Simulation summary

bixbyite indium sesquioxide [#206], bismuth replacing indium (BiIn), charge +1, spin 1/2, on the In site with 6 O at a mean 2.19 Å, about C2 symmetry, nucleus: In with 6 O at 2.13 to 2.22 Å, 3.89 Å from the atom with the most spin, mean of 2 alike by HSE06 => quadrupole coupling eQVzz/h of ¹¹⁵In -102 MHz, field-gradient asymmetry η 0.64, net spin on the atom (in its Voronoi cell) 0.002 electrons, net s spin on the atom (in its PAW sphere) 0.001 electrons, net d spin on the atom (in its PAW sphere) 0.001 electrons